With ωB97M-V//ωB97X-D3(BJ), we obtain for the gas-phase ion-pair formation e⁻ + 4-FC6H4NH2 → C6H5FN⁺ (SMILES [NH]c1ccc(F)cc1) + H⁻ + e⁻ (parent molecule: 4-fluoroaniline) (remark: not checked against measurements) a thermochemical threshold at 0 K of 10.92 eV.
Calculations on the gas-phase dissociative ionization e⁻ + Ta(NMe2) → Ta + NMe2⁺ + 2 e⁻ with B2GP-PLYP-D3(BJ)//ωB97X-D3(BJ) (remark: not checked against measurements; spin-contaminated; an atom's spin-orbit lowering may be too small; a ground state's spin is unsure; the ion is taken intact, though it has a lower isomer) yield a thermochemical threshold at 0 K of 12.42 eV.